DFT results

[HSE06 ΔSCF on r2SCAN+rVV10 geometries] bare (0001) face of beta-Si3N4, Cl atom (bonded to Cl, and to Si of the surface) of intact adsorbed Cl2, adsorbed at a surface density of 0.67 × 10¹⁴ per cm² (remark: not checked against measurements; the surface is metastable, as it has a lower form; at best metastable, as a reacted form is lower; less sure, as electrons probably drifted into a level that the hole pulls down): Cl 2p3/2 core-level shift with respect to Cl bound to another Cl in gaseous Cl2 = -1.05 eV
[r2SCAN ΔSCF on r2SCAN+rVV10 geometries] HfO2 (amorphous, bare surface), Cl atom (bonded to Hf of the surface) of reacted SiMe3Cl (split into C3H9Si (on O) and Cl (on Hf)), adsorbed at a surface density of 0.84 × 10¹⁴ per cm² (remark: not checked against measurements; one small patch, and a learned potential made the glass; other products may be lower): Cl 2p3/2 binding energy minus that of Cl bonded to Si in gaseous SiMe3Cl = -1.75 eV, initial-state part of the Cl 2p3/2 shift (relative to Cl bonded to Si in gaseous SiMe3Cl) = -0.29 eV, final-state (screening) part of the Cl 2p3/2 shift (relative to Cl bonded to Si in gaseous SiMe3Cl) = -1.46 eV
[HSE06 ΔSCF on r2SCAN+rVV10 geometries] Si(100)-(2×1), with one F on each dimer atom, Cl atom (bonded to Al; Cl-Al 2.12 Å; one of 2 alike) of intact adsorbed AlCl3, coverage 0.85 per nm² (remark: not checked against measurements; at best metastable, as a reacted form is lower): Cl 2p3/2 binding energy shift relative to Cl bonded to Al in gas-phase AlCl3 = -1.47 eV
[HSE06 ΔSCF on r2SCAN+rVV10 geometries] hydroxyl-covered monoclinic ZrO2(001) with a bridging OH density of 7.5 × 10¹⁴ cm⁻², Cl atom (in AlCl2; bonded to Al) of the adsorbed product of the step O-H* + AlCl3 → O-AlCl2* + HCl, adsorbed at a surface density of 0.93 × 10¹⁴ per cm² (remark: not checked against measurements; the product may have lower forms): Cl 2p3/2 binding energy shift relative to Cl bonded to Al in gas-phase AlCl3 = -3.01 eV